According to r2SCAN linear response, ScZrFe$_{4}$ (F-43m) (transition: Curie) has a Curie temperature T$_{C}$ in the mean-field approximation (linear-response method) of 1926 K, a θ$_{CW}$ (linear response) of 1926 K, a width of the magnon spectrum calculated by linear response of 818 meV and a linear-response spin-wave stiffness constant of 768 meV Å².
According to r2SCAN linear response, Mn3Co8Si5 (Pm-3m) (transition: Curie) has a Curie temperature T$_{C}$ in the mean-field approximation (linear-response method) of 1566 K, a θ$_{CW}$ (linear response) of 1252 K, a width of the magnon spectrum calculated by linear response of 879 meV and a linear-response spin-wave stiffness constant of 661 meV Å².